{"formula": "Mg3Zn4S7", "sg": "Cm, No. 8", "case": "neutral Zn vacancy defect (site 2 of 4), 42-site supercell", "xc": "r²SCAN", "net spin moment of the cell [μB]": 2, "largest spin moment on one atom [μB]": 0.292}
{"formula": "1T-TaS2", "sg": "P-3m1", "case": "Cu substituting for Ta, 1 in 9", "xc": "r2SCAN+rVV10", "lattice constant a [Å]": 3.399, "lattice constant c [Å]": 5.886, "change in volume per atom [%]": 1.776}
{"formula": "Mg3Rh3In", "sg": "R-3m, No. 166", "case": "neutral Rh-on-Mg antisite, 28-atom supercell, elemental reference states", "xc": "GGA-PBEsol", "formation energy [eV]": 1.91}
{"formula": "Hf4TaSe10", "sg": "P-3m1, No. 164", "xc": "optB88-vdW", "remark": "doubtful: it includes the strain energy of another functional's geometry", "formation energy [eV per atom]": -1.25}
{"formula": "Y4CSeS2", "sg": "P2/m", "case": "P substituting for Se, 25% P", "xc": "DFT-LDA", "density of states within about 0.4 eV of the Fermi level [states/eV per atom]": 0.277}
{"formula": "Cu2Al3", "sg": "P-3m1", "case": "Ca substituting for Cu, 1 in 12", "xc": "BEEF-vdW", "density of states within about 0.4 eV of the Fermi level [states/eV per atom]": 0.297}
{"formula": "(010)-oriented MgAg2SiSSe3 surface", "sg": "Cm, No. 8", "case": "12.2 Å thick film", "xc": "GGA-PBEsol", "surface energy [J/m²]": 0.43}
{"formula": "Sc4HfN4", "sg": "R-3m, No. 166", "xc": "optB88-vdW", "density of states within about 0.2 eV of the Fermi level [states/eV per atom]": 0.338}